compound & space group & theory & result & observed \\
\hline
Mg3Al2Si3O12 garnet & - & HSE06, on the structure from r2SCAN, of the electrons alone, at long wavelengths & refractive index in HSE06 1.698; birefringence in HSE06 0.000 & refractive index 1.71 (pyrope, garnet, at 589 nm) \\
C1 N3 V4 & P-6m2, hexagonal & r2SCAN & volume 8.7 Å³ per atom & - \\